{"compound": "dried amorphous SiO2, with strained, exposed Si and 1.4 free OH per nm²", "system": "reaction MoCl5 → MoCl4* + Cl* at a full inhibitor layer of aniline (bound by aniline → C6H6N* + H*; 1.4 per nm²), 1.45 nm² cell, gas at 10 Pa", "method": "transition-state theory on HSE06-D3(BJ)//r²SCAN+rVV10", "remark": "not checked against measurements; its electronic state is in doubt; one patch of a glass that a learned potential made; the slab has a lower form; with estimated vibrations", "activation energy for reaction out of the adsorbed state from the Arrhenius equation at 400 °C [eV]": 1.58, "log10 of the rate constant from the adsorbed state in s⁻¹ at 400 °C": 1.4, "log10 kr (reverse reaction, kr in s⁻¹) at 400 °C": 1.8, "log10 of the site-normalized forward reaction rate in s⁻¹ at 400 °C, treating the reaction as irreversible": -4.8}
{"compound": "Si3N4 on GaN(1-100)", "system": "Si atom (bonded to 4 N at 1.69 to 1.76 Å; 4.6 Å into the amorphous Si3N4 from the interface) in a stack", "method": "PBEsol ΔSCF on HSE06 geometries", "remark": "atoms' shifts narrowly missed their lab check; one small model of the interface; the frozen core made Si's shifts 12% too large in test molecules", "silicon 2p binding energy minus its average over the interior of the amorphous Si3N4 layer [eV]": -0.28, "ΔEB(Si 2p, initial state) relative to the amorphous Si3N4 interior mean [eV]": -0.32, "Si 2p final-state shift vs. the mean BE inside the a-Si3N4 layer [eV]": 0.04}
{"compound": "a-InGaZnO (In:Ga:Zn = 5:1:6)", "system": "H atom (of a hydroxyl; nearest O at 0.984 and 1.99 Å; its O has Ga at 2.05 Å (which has 5 O), Zn at 2.12 Å (5 O), In at 2.22 Å (5 O)) at interstitial H (charge +1; as a hydroxyl; nearest metals Zn at 2.6 Å, Ga at 2.7 Å, Zn at 2.8 Å, Zn at 2.8 Å and In at 2.9 Å)", "method": "r2SCAN", "remark": "such values missed their lab check, which had only other elements; a learned potential made the glass", "²H NMR quadrupolar coupling parameter C_Q [MHz]": 0.241, "EFG asymmetry parameter η": 0.03}
{"compound": "clean (111) surface of copper in comparison with amorphous SiO2 bearing 4.1 OH per square nanometer", "system": "initial uptake of HfI4 after the inhibitor trimethoxy(propyl)silane (100 Pa; a layer with a one-molecule gap in each cell wherever it stays), precursor pressure at the surface 10 Pa", "method": "transition-state theory on rev-vdW-DF2//r²SCAN+rVV10 (no better than guessing on published processes)", "remark": "this method missed its lab check on sticking probabilities; first steps on ideal surfaces, not a film's selectivity; one patch of a glass that a learned potential made; the reference surface relaxed to a lower form; the slab has a lower form; this approach missed its lab check on selectivity; uptake on Cu(111) may be too high", "log10 uptake rate on Cu(111) minus log10 uptake rate on SiO2 at 150 °C": 0.0, "log10 uptake rate on Cu(111) minus log10 uptake rate on SiO2 at 250 °C": 0.0, "log10 uptake rate on Cu(111) minus log10 uptake rate on SiO2 at 350 °C": -0.8}
{"compound": "polar orthorhombic hafnia", "space_group": "Pca2_1, no. 29", "system": "Nb_Hf defect", "method": "r2SCAN", "dNN(Nb–O) at q = 0 [Å]": 2.04, "Nb dopant offset from the lattice site at q = 0 [Å]": 0.03, "dNN(Nb–O) at q = -1 [Å]": 2.13, "Nb dopant offset from the lattice site at q = -1 [Å]": 0.04, "dNN(Nb–O) at q = -4 [Å]": 2.13, "Nb dopant offset from the lattice site at q = -4 [Å]": 0.59}
{"compound": "vacuum-separated ZrO2 (001) slab containing 6 cation planes and constructed from the nonpolar orthorhombic structure (space group Pbcn)", "system": "Miller indices referred to a 5.0 × 5.6 × 5.2 Å cell, 1 H2O adsorbed per 28 Å² surface cell on each side", "method": "LDA on r²SCAN+rVV10 geometries", "remark": "not checked against measurements; the Pbcn crystal isn't quite a minimum; it may have no barrier to the lower form; only metastable", "E_form from bulk monoclinic P21/c and free molecular H2O at 0 K [meV per cation]": 392.7}
{"compound": "a rearranged form of amorphous Si3N4 with NH2 and NH, after adsorbing 5.2 HCl per nm²", "system": "1.16 nm² cell", "method": "r²SCAN+rVV10", "remark": "a rebuilt layer, which a real surface needn't reach; one patch of a glass that a learned potential made", "mean net atomic charge (Bader) before modification, surface N that gains 1 added H neighbours [e]": -2.44, "Q_Bader (mean, after modification) of surface N bonded to 1 added H [e]": -2.07, "initial mean bond distance to back-bonded Si neighbors, intact bonds, for surface N that takes up 1 added H [Å]": 1.667, "mean interatomic distance along intact N–Si back bonds in the modified surface, for surface N binding 1 added H [Å]": 1.705}
{"compound": "2×1-reconstructed Si0.5Ge0.5(100) surface, one Cl per dimer atom", "system": "etch step (*Ge)(*GeCl)(*Si)SiCl + HCl(g) → (*Ge)(*GeCl)SiCl2 + *SiH (HCl breaking the Si-Si back bond), 1.22 nm² surface cell", "method": "HSE06-D3(BJ)//r²SCAN+rVV10", "remark": "not checked against measurements; one random arrangement of the alloy", "energy of adsorption before the reaction step (negative if bound) [eV]": -0.17, "energy of the product relative to the separated reactants [eV]": -0.02}
{"compound": "adsorbed Co2 cluster on the basal plane of monolayer 1T-HfS2", "system": "most stable isomer not lying flat on the surface", "method": "r²SCAN+rVV10", "shortest Co-Co internuclear distance in the cluster [Å]": 2.31, "nearest-neighbor distance to a surface S atom [Å]": 2.18, "Q_Bader of the cluster [e]": 0.59, "net Hirshfeld spin moment of the cluster [Bohr magnetons]": 3.9, "E_adh (vs. isolated cluster at its as-adsorbed geometry, positive if bound) [eV]": 3.26}
{"compound": "monoclinic HfO2(010) between Mo(110) electrodes with 5.6 more O per nm²", "system": "Mo atom (bonded to 13 Mo at 2.55 to 3.23 Å; 2.2 Å into the electrode from the electrode's outer plane) in a stack", "method": "PBEsol ΔSCF on r²SCAN geometries", "remark": "atoms' shifts narrowly missed their lab check; one small model of the interface", "Mo 3d5/2 BE (vs. EF, calibrated to one measured line) [eV]": 228.12, "relative Mo 3d binding energy (mean line inside the electrode set to zero) [eV]": -0.07, "Mo 3d BE shift due to initial-state effects, relative to the average BE inside the electrode [eV]": -0.10, "Mo 3d final-state shift (screening part only) relative to the electrode-interior mean [eV]": 0.03}
{"compound": "the gas-phase dissociative electron attachment e⁻ + SeCl4 → SeCl3⁻ + Cl", "method": "ωB97M-V//ωB97X-D3(BJ)", "remark": "not checked against measurements", "thermochemical threshold Eth(0 K) [eV]": -2.14}
{"compound": "diamond cubic silicon", "system": "C_i-H_i pair, q = -1", "method": "r2SCAN", "remark": "such values missed their lab check; one k-point can split like atoms by about 0.3 eV; the frozen core may make Si's shifts 10 to 20% too large", "initial-state Si 2p core-level binding-energy shift relative to the perfect crystal (single atom 3.9 Å from the defect center, highest value among 3 inequivalent sites at that distance) [eV]": -0.29, "defect-induced change in the 2p binding energy of one silicon atom 4.5 Å from the center of the defect (initial-state model, relative to the perfect crystal) [eV]": -0.42, "defect-induced change in the 2p binding energy of one silicon atom 5.2 Å from the center of the defect (initial-state model, relative to the perfect crystal) [eV]": -0.37}
{"compound": "4H-silicon carbide", "space_group": "P6_3mc, no. 186", "system": "B_Si-H_i pair, 4H polytype, charge -1, spin 1/2, on the hexagonal site of Si, about C3v symmetry, nucleus: B with 3 C at 1.66 to 1.67 Å and 1 H at 1.71 Å, part of the defect and with the most spin", "method": "PBEsol on HSE06 geometries", "isotropic ¹¹B hyperfine coupling constant [MHz]": 39.1, "¹¹B anisotropic hyperfine constant b (A∥ = a + 2b) [MHz]": 19.2, "e²qQ/h for ¹¹B [MHz]": 1.81, "∫(ρ↑ − ρ↓) dV over the atom's Voronoi cell [electrons]": 0.263}
{"compound": "wurtzite GaN", "space_group": "P63mc", "system": "interstitial N next to interstitial N, charge +1, spin 1/2, about C1 symmetry, nucleus: Ga with 4 N at 1.91 to 1.96 Å, 2.45 Å from the atom with the most spin", "method": "HSE06", "remark": "the isotropic part lacks core polarization", "isotropic hf interaction constant a of ⁶⁹Ga [MHz]": 34.6, "Ga-69 dipolar hyperfine constant A_dip (A∥ = A_iso + 2A_dip) [MHz]": 2.92}
{"compound": "the aqueous cleavage of the Si-H bond of SiH(SiH3)2-H (a cluster model of silicon) by F⁻ with NH4⁺", "system": "3 further explicit waters, etchant at 1 mol/L, its parts already together, associative path", "method": "ωB97M-V/SMD//B3LYP-D4", "remark": "this method missed its lab check", "gas-phase electronic term ΔE‡_gas of the Gibbs energy of activation at 25 °C [kJ/mol]": 30.7, "solvation part of ΔG_act (continuum model, T = 25 °C) [kJ/mol]": 29.1, "zero-point vibrational energy (ZPVE) contribution to the Gibbs energy of activation at 25 °C [kJ/mol]": -5.9, "thermal enthalpy part of the Gibbs energy barrier at 25 °C [kJ/mol]": 3.7, "entropy term (-TΔS) of the free energy barrier at 25 °C [kJ/mol]": 42.9}
{"compound": "cubic diamond (carbon)", "system": "Pd_C defect", "method": "DD-RSH-CAM", "300 K emission peak width (FWHM) for capture of a CBM electron by the +1 charge state [eV]": 0.39}
{"compound": "CC(C)O* → CCO* + C* on Ru(10-15)", "method": "rev-vdW-DF2", "remark": "not checked against measurements", "energy of reaction with all species adsorbed separately [eV]": -0.62}
{"compound": "dissociative electron ionisation of an isolated RuOBr3 molecule into RuOBr2⁺, atomic bromine and 2 outgoing electrons", "method": "r²SCAN-D4//ωB97X-D3(BJ)", "remark": "not checked against measurements", "thermochemical threshold Eth(0 K) [eV]": 11.37}
{"compound": "CsCl-type PdBe", "system": "r2SCAN-optimized geometry", "method": "PBEsol", "remark": "the lattice has imaginary phonons at 295 K in one or more functionals", "product of bulk resistivity and electron mean free path, ρ₀λ, for constant mean free path [×10⁻¹⁶ Ω m²]": 8.06}
{"compound": "Co (cobalt)", "space_group": "Fm-3m, no. 225", "system": "Sc_Co defect", "method": "RPBE", "remark": "this method missed its lab check", "relaxation volume [Å³]": 8.4, "formation energy sensitivity to equibiaxial tensile strain in the (111) plane, ∂E_form/∂ε [meV/%]": -144, "dE_f/dε (uniaxial stress ∥ [100], tensile ε > 0) [meV/%]": -27}
{"compound": "Al-for-Hf substitution in the amorphous HfO2 layer of an Pt(111)-electrode stack", "system": "interface #1, 3.1 Å from the electrode's outermost atomic layer, in amorphous HfO2, CN = 6 (O), 9.9×10¹³/cm²", "method": "PBEsol", "remark": "one site in one model; not checked against measurements", "defect formation energy with EF at the electrode's Fermi level, referenced to bulk fcc Al and hcp Hf [eV]": 2.25}
{"compound": "interstitial H near the interface of SiO2 on the polar faces of GaN", "system": "in GaN, 2.2 Å from interface 2 on its N face (000-1) facing SiO2, relaxed with 1 N bond(s) at charge +1 and 3 Ga bond(s) at charge -1", "method": "r2SCAN", "remark": "one site in one model; shallow levels aren't counted", "defect charge q stable over the whole GaN bandgap [e]": 1}
{"compound": "Ge8 Ni5 Sc9", "space_group": "Immm, no. 71", "system": "r²SCAN geometry, a < b < c setting", "method": "PBEsol", "mean Fermi velocity vF [×10⁵ m/s]": 2.62}
{"compound": "amorphous Ga-Zn-O with Ga:Zn = 5:1", "system": "O vacancy (charge +1; the missing O was bonded to 2 Ga and 1 Zn; nearest metals Ga at 1.9 Å, Ga at 2.0 Å, Zn at 2.5 Å, Ga at 3.0 Å and Ga at 3.2 Å)", "method": "LAK on r²SCAN geometries", "remark": "not checked against measurements; a learned potential made the glass; this form is never the stable one in HSE06", "standard deviation σ of the entire In, Ga and H hyperfine pattern in ESR [mT]": 81.8, "square root of the second central moment of the full EPR spectrum due to In, Ga and H hyperfine interactions without the nucleus contributing most [mT]": 15.6, "spin participation number divided by the number of atoms in the cell (N ≈ 170)": 0.039}